We ran PBE+D3(BJ) on W2Mo2S7Te in P3m1 (+0.75% (0001) biaxial strain) (remark: doubtful: the gap is so narrow that the bands may be inverted) and found that its hole effective mass m_h* harmonically averaged over directions is 0.897 mₑ.
We ran WC on PbCd4Se5 in Imm2 (-0.75% biaxial strain in the (010) plane) and found that its hole effective mass m_h* harmonically averaged over directions is 1.915 mₑ.
We ran GGA-PBEsol on Sr2BN2Br in R-3m (-2% (0001) biaxial strain) (remark: doubtful) and found that its hole effective mass m_h* harmonically averaged over directions is 3.067 mₑ.
We ran GGA-PBE on Ga4AlN5 in I-4m2 (+0.75% (100) biaxial strain) and found that its hole effective mass m_h* harmonically averaged over directions is 0.402 mₑ, its total energy per atom referenced to zero strain is 1.491 meV per atom and its half-trace of the in-plane stress tensor (compression negative) is 2.872 GPa.
We ran GGA-PBE on Sc2InAl2N5 in R-3m and found that its hole effective mass m_h* harmonically averaged over directions is 0.637 mₑ, its isotropic shear modulus μ (Hill approximation) is 125.5 GPa, its VRH-averaged elastic modulus E is 311.9 GPa, its elastic stiffness constant C11 is 395.4 GPa and its elastic stiffness constant C12 is 125.6 GPa.
We ran GGA-PBE on ZrGeSiO6 in P2 (remark: doubtful) and found that its hole effective mass m_h* harmonically averaged over directions is 2.696 mₑ.
When theta-Al2O3 (-1.6% strain applied along the [010] axis) is calculated with LDA, the hole effective mass m_h* harmonically averaged over directions is 3.760 mₑ, the total energy per atom referenced to zero strain is 2.878 meV per atom and the stress along the uniaxial loading direction (positive for tension) is -6.057 GPa.
When tetragonal rutile SnO2 (external pressure of 8 GPa) is calculated with LDA (VWN), the hole effective mass m_h* harmonically averaged over directions is 1.381 mₑ.
When KSnF3 in Pm-3m is calculated with GGA-PBEsol, the hole effective mass m_h* harmonically averaged over directions is 0.206 mₑ, the isotropic shear modulus μ (Hill approximation) is 14.07 GPa, the VRH-averaged elastic modulus E is 38.35 GPa, the elastic stiffness constant C11 is 96.23 GPa and the elastic stiffness constant C12 is 21.94 GPa.
When defect stannite ZnIn2Se4 is calculated with LDA, the hole effective mass m_h* harmonically averaged over directions is 0.219 mₑ.
When ScInSi2O7 in C2 is calculated with GGA-PBE, the hole effective mass m_h* harmonically averaged over directions is 2.463 mₑ.
We ran GLLB-SC on Zn3SSeTe in P3m1 (+0.75% (0001) biaxial strain) and found that its hole effective mass m_h* harmonically averaged over directions is 0.263 mₑ.
When TlBiS2 in R-3m is calculated with r²SCAN, the hole effective mass m_h* harmonically averaged over directions is 0.242 mₑ and the melting temperature is 1021 K. In experiments on TlBiS2 (R-3m), the melting point is 1013 K.
We ran GGA-PBEsol on a sheet of InGaSSe (+0.5% in-plane biaxial strain) and found that its hole effective mass m_h* harmonically averaged over directions is 2.736 mₑ, its total energy per atom referenced to zero strain is 0.256 meV per atom and its average in-plane stress σ_2D (+ tensile, − compressive) is 0.426 N/m.
When GeHfO4 in Cmmm is calculated with mBJ, the hole effective mass m_h* harmonically averaged over directions is 1.931 mₑ.
We ran GGA-PBE on cubic K3Sb (external pressure of 4 GPa) (remark: doubtful) and found that its hole effective mass m_h* harmonically averaged over directions is 0.884 mₑ.